Calculated properties

We ran B3LYP-D4/C-PCM on the third transition state in the aqueous cleavage of the B-O bond of B(OH)2-OSi(OH)3 (a cluster model of borosilicate glass) by OH⁻ (6 further explicit waters, etchant at 1 mol/L, associative path; at this point: B-O breaks) and found that its B-O distance (bond to the leaving group) is 2.070 Å and its magnitude of the imaginary frequency is 228 cm-1.
When the second intermediate in the aqueous cleavage of the B-O bond of B(OH)F-OSi(OH)3 (a cluster model of borosilicate glass) by F⁻ with NH4⁺ (3 further explicit waters, etchant at 1 mol/L, its parts already together, associative path; at this point: adduct) is calculated with B3LYP-D4/C-PCM, the B-O distance (bond to the leaving group) is 1.533 Å.
We ran ωB97X-D3(BJ) on an intermediate of the gas-phase ligand exchange Ir(acac)3 + BH3 → IrH(acac)2 + BH2OC(CH3)(CHC(CH3)(O)) (singlet, with both the old and the new bonds; acac: acetylacetonate) and found that its B-O distance (bond that the reaction forms) is 1.49 Å and its B-O Mayer bond order (bond that the reaction forms) is 0.86.
We ran B3LYP-D4/C-PCM on the second transition state in the aqueous cleavage of the B-O bond of B(OH)2-OSi(OH)3 (a cluster model of borosilicate glass) by H3PO4 (6 further explicit waters, etchant at 1 mol/L, associative path; at this point: B-O breaks and H transfer) and found that its B-O distance (bond to the leaving group) is 1.999 Å and its magnitude of the imaginary frequency is 183 cm-1.
We ran B3LYP-D4/C-PCM on the first transition state in the aqueous cleavage of the B-O bond of B(OH)2-OSi(OH)3 (a cluster model of borosilicate glass) by F⁻ (4 further explicit waters, etchant at 1 mol/L, associative path; at this point: B-F forms) and found that its B-O distance (bond to the leaving group) is 1.408 Å, its magnitude of the imaginary frequency is 228 cm-1, its B-F distance (forming bond) is 1.879 Å and its angle between the forming bond and the bond to the leaving group is 100 degrees.
We ran ωB97X-D3(BJ) on the reactant complex of the gas-phase ligand exchange Pt(acac)2 + BCl3 → Pt(acac)Cl + BCl2OC(CH3)(CHC(CH3)(O)) (singlet; acac: acetylacetonate) and found that its B-O distance (bond that the reaction forms) is 1.57 Å and its B-O Mayer bond order (bond that the reaction forms) is 0.66.